Y7Sc2P (R-3m) by r²SCAN => ΔEf -0.30 eV atom⁻¹
Ti5ZnSb3 (P63/mcm) by GGA-PBE => ΔEf -0.52 eV atom⁻¹
GdMgCu4 (F-43m) by r²SCAN => ΔEf -0.20 eV atom⁻¹
Co2Ga2Se2S3 (P-3m1) by r²SCAN => ΔEf -0.55 eV atom⁻¹